compound  case  functional  remark  greatest depth of the Cl (below the host's highest atom, negative above it) [Å]  greatest recoil energy of any of the slab's atoms [eV]
restructured bare β-Si3N4(0001) surface  one impact of a neutral 5 eV Cl atom, perpendicular impact, aimed 1.78 Å laterally from a N atom lying 0.8 Å beneath the top and 0.46 Å from a Si atom 1.9 Å beneath the top, 0 K slab  RPBE molecular dynamics  not checked against measurements; one trajectory, not a mean  0.27  0.62